Calculated properties

| Compound | Space group | Method | Result |
|---|---|---|---|
| Ca2YAgAu2In3 | Amm2 | DFT-r2SCAN | 400–700 nm absorption cross section per volume of a sphere in water in the small-particle limit 20 μm²/μm³; 700–1350 nm absorption cross section per volume of a sphere in water in the small-particle limit 4.0 μm²/μm³ |
| Ba2GaTiTe5 | Cmc21 | r²SCAN+rVV10 | Ba 5p electron count per atom (filled states) 6.0; centroid of the occupied Ba 5p PDOS (E_VBM = 0) -13.50 eV; Ga 4s electron count per atom (filled states) 1.2; centroid of the occupied Ga 4s PDOS (E_VBM = 0) -7.36 eV; Ga 4p electron count per atom (filled states) 1.9; Ti 3d electron count per atom (filled states) 2.7 |
| Ti2Ru5GeB2 | P4/mbm | DFT-r2SCAN | Ge 4p electron count per atom (filled states) 2.8; centre of gravity of the occupied Ge 4p states with respect to the Fermi energy -4.22 eV; B 2p electron count per atom (filled states) 2.4; centre of gravity of the occupied B 2p states with respect to the Fermi energy -4.31 eV |
| Ca3Ni4Zn2 | C2/m | DFT-r2SCAN | modulus of elasticity in shear 31.1 GPa; modulus of elasticity in tension 81.4 GPa; transverse contraction ratio 0.31; density 4.91 g/cc; bulk modulus of elasticity 70.0 GPa; universal anisotropy index A^U 0.91 |
| K2NaMnBr5 | Cmc21 | DFT-HSE06 | theoretical lowest direct bandgap 4.80 eV |
| Sc4BiSbTe2 | P2/m | r²SCAN+rVV10 | orbital-resolved DOS at EF for Sc 3d (eV⁻¹ per Sc atom) 0.94; orbital-resolved DOS at EF for Bi 6s (eV⁻¹ per Bi atom) 0.004; orbital-resolved DOS at EF for Bi 6p (eV⁻¹ per Bi atom) 0.086; orbital-resolved DOS at EF for Sb 5s (eV⁻¹ per Sb atom) 0.005; orbital-resolved DOS at EF for Sb 5p (eV⁻¹ per Sb atom) 0.064; orbital-resolved DOS at EF for Te 5s (eV⁻¹ per Te atom) 0.005 |
| Rb3LaPu2O9 | P3m1 | DFT-r2SCAN | electron eff. mass (ab plane) 24 m₀; electron effective mass along c 19 m₀ |
| Mg2VCl6 | C2/m | DFT-HSE06 | theoretical lowest direct bandgap 4.62 eV |
| Sr3CaNi | Pm-3m | DFT-r2SCAN | 400–700 nm absorption cross section per volume of a sphere in water in the small-particle limit 43 μm²/μm³; 700–1350 nm absorption cross section per volume of a sphere in water in the small-particle limit 6.4 μm²/μm³ |
| Mn5Ru3 | Pmmm | DFT-r2SCAN | orbital-resolved DOS at EF for Mn 3d (eV⁻¹ per Mn atom) 0.33; orbital-resolved DOS at EF for Ru 4d (eV⁻¹ per Ru atom) 0.79 |
| Pd5InAs | P4/mmm | DFT-r2SCAN | average net Bader charge per Pd atom -0.20 e; average net Bader charge per In atom 0.84 e; average net Bader charge per As atom 0.16 e |
| HfTi2Rh | P4/mmm | DFT-r2SCAN | atomic volume 17 Å^3/atom |